First-principles data

## O4TiZr [Pc]
GGA-PBEsol results
mean distance from the Ti site to its 7 nearest neighbours: 2.128 Å